Formula; Symmetry; Case; Method; E_surf [J/m²]
Nb2CrMn (110) surface; #225; 10.8 Å thick film; r²SCAN; 2.18